formula & space group & case & method & remark & result \\
\hline
atomic C adlayer on Al-terminated Ni2Al3(10-11) & - & cell cross-section 1.21 nm^2 & rev-vdW-DF2 & not checked against measurements; the surface itself rearranges; at best metastable in rev-vdW-DF2; lies above a mixture of thinner and denser layers in rev-vdW-DF2 & average formation energy per adsorbed species at 10.8 per square nanometre, relative to CH4 and H2 in the gas phase 2.09 eV \\
4H-SiC(0001), with one OH on each top Si atom & - & band of the Si-O stretch of OH bonded to Mo and Si (2 modes per cell) at the reacting site after the step O-H* + MoO2Cl2 → O-MoO2Cl* + HCl, 1.0 nm² cell & GGA-PBEsol & an idealized termination; the product may have lower forms & mean harmonic wavenumber weighted by IR intensity 774 cm^-1 \\
one Ar atom on free-standing graphene with a divacancy rebuilt as three pentagons and three heptagons & - & - & r2SCAN+rVV10 & r2SCAN+rVV10 missed its lab check on the few such cases measured & physisorption binding energy Eb (negative for a bound state) -0.103 eV \\
transition state 1 in the aqueous-phase Zr–O scission of the ZrO2 model cluster Zr(OH)3-OZr(OH)3 by HF & - & 6 further explicit waters, etchant at 1 mol/L, a path on which the metal first binds the new group; at this point: Zr-F forms & ωB97M-V/SMD//B3LYP-D4 & - & Wiberg bond index of the Zr–O bond to the leaving group 0.81; intrinsic atomic orbital partial charge on the central zirconium atom 1.71 e; IAO atomic charge on the departing O atom -0.82 e; Wiberg bond index of the forming Zr–F bond 0.12 \\
HfZrO4 & No. 7 & Ta at the Hf position (Ta_Hf), total magnetic moment 2 μB for q = -1 and 1 μB for q = -2 & HSE & one charge is never the lowest (negative U); from an extrapolated curve; such values missed their lab check & Franck–Condon relaxation energy in charge state -2 after a vertical transition from charge state -1 1.67 eV; electron–phonon coupling strength (Huang–Rhys factor) in charge state -2, from the geometry of charge state -1 66 \\
amorphous In-Ga mixed oxide with a molar In-to-Ga ratio of 1:1 & - & In atom (bonded to 5 O; 3.84 Å from the defect) at interstitial H (charge -1; as a hydroxyl; nearest metals Ga at 2.4 Å, Ga at 2.6 Å, Ga at 2.6 Å, In at 2.7 Å and In at 3.4 Å) & HSE06 on r2SCAN geometries & such values missed their lab check, which had only other elements; a learned potential made the glass; metals trap two of the electrons, and in HSE06 such forms are almost never as stable as charge +1; the sign means little, as η is near 1 & ¹¹⁵In C_Q -303 MHz \\
gaseous GaEtCl & - & name: chloro(ethyl)gallium & G0W0@ωB97X-D3(BJ)//ωB97X-D3(BJ) & not checked against measurements & negative of the energy of occupied level 1 relative to vacuum, counted from the highest, degenerate levels grouped 8.0 eV; negative of the energy of occupied level 2 relative to vacuum, counted from the highest, degenerate levels grouped 10.5 eV; negative of the energy of occupied level 3 relative to vacuum, counted from the highest, degenerate levels grouped 11.1 eV; negative of the energy of occupied level 4 relative to vacuum, counted from the highest, degenerate levels grouped 11.3 eV; negative of the energy of occupied level 5 relative to vacuum, counted from the highest, degenerate levels grouped 11.5 eV; negative of the energy of occupied level 6 relative to vacuum, counted from the highest, degenerate levels grouped 13.0 eV \\
the reaction NiCp(NO)* → Ni(cyclo[CCHCHCHCH])(NO)* + H* on Si-terminated NiSi2(111) precovered with 7.8 Cl per nm² & - & 1.15 nm² cell & harmonic transition-state theory on rev-vdW-DF2 & this method missed its lab check on clean surfaces' barriers; an adsorbed state may be short-lived; the surface itself rearranges; the layer rearranges into a higher form than its reference, and a lower one may exist; may be too fast, as any rise to the separated fragments isn't counted & log10(kf/s⁻¹) at 200 °C -11.0; log10(kf/s⁻¹) at 300 °C -7.0; log10(kf/s⁻¹) at 400 °C -4.2 \\